{"compound": "cubic AlAs", "space_group": "F-43m", "system": "tensile loading in the [110] direction, uniaxial stress state", "method": "r2SCAN", "min. Al-As distance at max. stress (neighbors defined at zero strain) [angstrom]": 2.44, "length of the longest original Al–As bond at the stress maximum [angstrom]": 2.74}